| Compound | Symmetry | Case | Method | Remark | ²⁹Si a_iso [MHz] | b(²⁹Si) (A∥ = a + 2b) [MHz] |
|---|---|---|---|---|---|---|
| β-Si3N4 | P6_3/m, #176 | Y_Si, charge -2, spin 1/2, about Cs symmetry, nucleus: Si with 4 N at 1.72 to 1.73 Å, 7.54 Å from the atom with the most spin | r2SCAN on HSE06 geometries | this charge is never the stable one; the isotropic part lacks core polarization | -12.1 | -0.61 |
| 4H-SiC | - | Ru_i, 4H polytype, charge -1, spin 1/2, about C1 symmetry, nucleus: Si with 4 C at 1.76 to 1.90 Å, 3.81 Å from the atom with the most spin | r2SCAN on HSE06 geometries | the isotropic part lacks core polarization | -34.5 | -2.10 |
| diamond cubic Si | - | Ga_Si–Au_Si pair, charge 0, spin 1, about C3v symmetry, nucleus: Si with 4 Si at 2.35 to 2.36 Å, 7.72 Å from the atom with the most spin, mean of 6 alike | r2SCAN on HSE06 geometries | the ground state is unsure; the isotropic part lacks core polarization | -3.94 | -1.01 |
| quartz (SiO2) | P3_221, #154 | Zr_Si–S_O pair, charge +3, spin 1/2, about C1 symmetry, nucleus: Si with 3 O at 1.59 Å and 1 S at 2.34 Å, 2.34 Å from the atom with the most spin | r2SCAN on HSE06 geometries | the isotropic part lacks core polarization | 23.7 | 0.93 |
| zinc-blende SiGe | - | substitutional vanadium on the Si site, an ordered alloy, charge -1, spin 1, about Td symmetry, nucleus: Si with 4 Ge at 2.39 to 2.41 Å, 3.94 Å from the atom with the most spin, mean of 12 alike | HSE06 | the isotropic part lacks core polarization | -7.52 | -0.32 |
| hafnon (HfSiO4) | - | Y_Hf–F_O pair, charge +1, spin 1/2, about Cs symmetry, nucleus: Si with 4 O at 1.60 to 1.69 Å, 1.69 Å from the atom with the most spin | HSE06 | the isotropic part lacks core polarization | 27.8 | 1.04 |
| hafnium oxide (HfO2) | Pca2_1, #29 | Vac_O–Si_Hf pair, charge -1, spin 1/2, on the O site with 3 Hf at a mean 2.10 Å, about C1 symmetry, nucleus: Si with 2 O at 1.74 to 1.75 Å, part of the defect and with the most spin | HSE06 | the electron may be partly the host's own; the isotropic part lacks core polarization | -696 | -60.2 |